Calculated properties

Calculations on the product complex of the gas-phase protolysis Rh(Me-amd)(CO)2 + HBr → RhBr(CO)2 + HMe-amd (singlet; HMe-amd: N,N'-dimethylacetamidine, Me-amd: N,N'-dimethylacetamidinate) with r2SCAN-D4//ωB97X-D3(BJ) (remark: not checked against measurements) yield an enthalpy relative to the separated reactants at 298 K of -149.3 kJ mol⁻¹.